First-principles data

We ran r²SCAN on Rh5Si2B (space group Pbam) and found that its states at the Fermi level per eV per atom of its element (Rh 4d) is 0.52, its states at the Fermi level per eV per atom of its element (Si 3p) is 0.087 and its states at the Fermi level per eV per atom of its element (B 2p) is 0.077.